DFT results

crystal & space group & case & functional & remark & isotropic ⁹¹Zr hyperfine coupling a [MHz] \\
\hline
m-ZrO2 & - & nearest-neighbor Nb_Zr–H_i pair, charge +1, spin 1/2, about C1 symmetry, nucleus: Zr with 7 O at 2.05 to 2.28 Å, 3.43 Å from the atom with the most spin & PBEsol on HSE06 geometries & hardly checked against measurements for such a metal; the isotropic part is numerically unsure by about 3 MHz; the isotropic part lacks core polarization & -4.87 \\
HfZrO4 & Pc & nearest-neighbor N_O–W_Hf pair, polar orthorhombic phase, Hf and Zr in alternate (001) planes, charge -1, spin 1, on the O site with 2 Hf and 2 Zr at a mean 2.19 Å, about C1 symmetry, nucleus: Zr with 6 O at 2.07 to 2.27 Å and 1 N at 2.09 Å, 3.4 Å from the atom with the most spin & DD-PBE0 on HSE06 geometries & hardly checked against measurements for such a metal; the isotropic part is numerically unsure by about 3 MHz; the isotropic part lacks core polarization & -4.83 \\
zircon-type ZrSiO4 & - & nearest-neighbor N_O–P_Si pair, charge +1, spin 1/2, about Cs symmetry, nucleus: Zr with 7 O at 2.12 to 2.42 Å and 1 N at 2.33 Å, 2.33 Å from the atom with the most spin & HSE & the isotropic part is numerically unsure by about 3 MHz; the isotropic part lacks core polarization & 8.05 \\